First-principles data

We ran r²SCAN on HfTiCl6 (space group P312) (at 3 GPa) and found that its net magnetic moment μ is 0.25 μB per atom.
When MnWSb2 (space group P-3m1) (at 4.5 gigapascals) is calculated with LAK, the net magnetic moment μ is 0.85 μB per atom.
When V2MnFe (space group P4/mmm) is calculated with LDA, the net magnetic moment μ is 0.07 μB per atom.
When FeCoB2 (space group P21/m) (+3% uniaxial strain along [100]) is calculated with LDA, the net magnetic moment μ is 0.26 μB per atom.
We ran HSE06 on Bi2FeAlO6 (space group Pmm2) (remark: not the ground state) and found that its net magnetic moment μ is 0.50 μB per atom.
We ran LDA on RuNi (space group P3m1) and found that its net magnetic moment μ is 0.00 μB per atom.
We ran r²SCAN on YRu2VO7 (space group C2/c) and found that its net magnetic moment μ is 0.00 μB per atom.
When CoNiSi2 (space group Pmm2) (-1% uniaxial strain along [001]) is calculated with PBEsol, the net magnetic moment μ is 0.06 μB per atom.